Calculated properties

Formula & Space group & Case & expt. & Method & Remark & Electron band mass [m_e] \\
\hline
InAl4P4As & R3m & - & - & DFT (PBEsol) & - & 0.33 \\
AlSiTe3 & No. 12 & - & - & DFT (r2SCAN) & - & 0.45 \\
Sb2S3 & No. 11 & - & - & SOGGA11 & - & 0.19 \\
Ca4SnGeSe6 & C2/m & - & - & SCAN+rVV10 & doubtful & 0.15 \\
Ba3SrNb2O9 & P-3m1 & - & - & DFT (PBEsol) & doubtful: the result may have an error that comes from the set-up or the analysis & 0.76 \\
Hg3BeS4 & No. 215 & +2.4% equibiaxial strain in (001), other strain components zero & - & hybrid DFT (HSE06) & - & 0.13 \\
chalcopyrite ZnSiP2 & - & -2.4% equibiaxial strain in (110), other strain components zero & unstrained ZnSiP2 (I-42d): electron mass = 0.4 m_e (single crystal) & DFT (PBEsol) & - & 0.33 \\
C2H12F6N2Si & C2/c & - & - & DFT (LDA) & - & 1.00 \\
C5H10CdN4O4S2 & P212121 & at 4 GPa & - & HSE06+D3(BJ) & - & 2.81 \\
YRhZn4 & F-43m & - & - & DFT (LDA) & - & 0.82 \\
gamma-Si3N4 & No. 227 & uniaxial strain ε = +0.8% along [110] & Si3N4 (amorphous): electron mass = 0.5 m_e (film, approximate value) & GFN1-xTB (tight binding) & - & 1.05 \\
CuGe2O5 & P-1 & - & - & DFT (PBEsol) & doubtful: the gap is so narrow that the bands may be inverted & 1.82 \\
BiInCs2I6 & No. 146 & strained +0.75% in shear between [1-100] and [0001] & - & optB88-vdW & doubtful: the result may have an error that comes from the set-up or the analysis & 0.14 \\
Mg2Na2AsP & No. 115 & cell parameters taken from Na2Cd2AsP & - & hybrid DFT (HSE06) & - & 0.13 \\
Hf2N2Se & P63/mmc & +1.6% biaxial strain in the (0001) plane, other dimensions held & - & DFT (r2SCAN) & - & 0.44 \\
Zn5MgSeTe5 & No. 156 & - & - & DFT (PBEsol) & - & 0.10 \\
Cd2PbSeTe2 & No. 8 & - & - & GLLB-SC & - & 0.35 \\
Ag2ZnSiS4 & Pc & at 3 GPa & - & hybrid DFT (HSE06) & - & 0.23 \\
ZrHfIn2F10 & No. 8 & - & - & DFT (r2SCAN) & doubtful & 3.05 \\
CaN6 & Fddd & - & - & LMBJ & - & 1.09 \\
MoWAs2Br2 & No. 156 & - & - & rev-vdW-DF2 & - & 0.46 \\
TaYN2O & No. 26 & - & - & DFT (PBEsol) & doubtful & 1.03 \\
SnMgN2 & No. 166 & - & - & mTASK & - & 0.20 \\
AlB4N5 & No. 82 & uniaxial strain ε = -1.5% along [001] & - & TASK & doubtful & 0.44 \\
BeMgSi2As4 & No. 82 & - & - & DFT (LDA) & - & 0.43 \\
SbGaCl6 & No. 5 & - & - & r2SCAN+D3(BJ) & - & 1.33 \\
Cd3BeMg2Te6 & No. 156 & -1.5% equibiaxial strain in (0001) & - & DFT (r2SCAN) & - & 0.15 \\
RuBi4Br2 & I4/m & +3% biaxial strain in the (110) plane, other dimensions held & - & rev-vdW-DF2 & - & 0.68 \\
Sr3In3Ge2TaO14 & No. 150 & - & - & DFT (LDA) & - & 0.39 \\
WSe2 & P-6m2 & at 1.5 GPa & - & rev-vdW-DF2 & - & 0.47 \\
Rb2K2CdBi2 & R-3m & - & - & DFT (r2SCAN) & - & 0.20 \\
Ga2Ca2O5 & No. 46 & - & - & DFT (r2SCAN) & - & 0.33 \\